Simulation summary

Calculations on Ga2CuHf (P4/mmm) with r2SCAN yield an occupation n_5d per Hf atom of 3.4, an E_F-referenced center of mass of the occupied Hf 5d partial DOS of -2.55 eV, an occupation n_3d per Cu atom of 9.7, an E_F-referenced center of mass of the occupied Cu 3d partial DOS of -3.15 eV, an occupation n_4s per Ga atom of 1.1 and an E_F-referenced center of mass of the occupied Ga 4s partial DOS of -6.84 eV.
Calculations on Sn2AuCa3 (P4/mmm) with r2SCAN yield a 450 nm reflectance of 43 %, a 550 nm reflectance of 63 %, a 633 nm reflectance of 71 % and a 650 nm reflectance of 72 %.
With HSE06, we obtain for ErPbCsBr6 (P312) (remark: 4f levels left out) a calculated smallest valence-to-conduction band separation at the same k-point of 4.91 eV.
Calculations on Ca2MnAlS5 (Cmc21) with r2SCAN yield a largest spin magnetic moment in an atom-centered sphere of 3.72 Bohr magnetons and an E(best non-AM order) − E(best AM order) of -52 meV per magnetic atom.
Calculations on Hf2CaN3 (Immm) with r2SCAN yield a calculated bandgap of 0.00 eV.
Calculations on MgSr2 (I4/mmm) with r2SCAN yield an unscreened free-carrier plasma energy ħω_p of 3.87 eV, an energy of the lowest-lying plasmon of 7.97 eV, a Q_LSP (−ε′/ε″) at 633 nm of 1.2, a percentage of solar radiation absorbed by an opaque slab of 33 %, a daylight transmittance of a 10 nm film of 58 % and a width of the hyperbolic region of 0.00 eV.
With r2SCAN+rVV10, we obtain for AcPSe (I4mm) a valence-band separation E_v1 − E_v2 of 1.08 eV.
With r2SCAN, we obtain for AlPt6Hf (P4/mmm) a reflection dip wavelength λ_dip of 520 nm and a reflectance at the dip of 54 %.
Calculations on Ti4FeCo3 (P4/mmm) with r2SCAN yield a plasma frequency of 4.33 eV, an rms Fermi velocity ⟨v_F²⟩^(1/2) of 4.34 ×10⁵ m/s, a ρ_0λ product of 11.8 ×10⁻¹⁶ Ω m² and a spin polarisation of the current of 53 %.
Calculations on AlCrW (P3m1) with r2SCAN yield a shortest W–Cr distance of 2.58 Å and a shortest Cr–Al distance of 2.64 Å.
With r2SCAN, we obtain for Mg2SrGe (P4/nmm) a L* value of 77, a CIELAB a* (+ red, − green) of -7, a yellowness (b*) of -4 and a CIELAB chroma C* of 8.
Calculations on Fe5MnTa2B2 (P4/mbm) with r2SCAN yield an elastic modulus c11 of 391 GPa, an elastic modulus c12 of 130 GPa, an elastic modulus c13 of 127 GPa, an elastic modulus c33 of 273 GPa, an elastic modulus c44 of 155 GPa and an elastic modulus c66 of 154 GPa.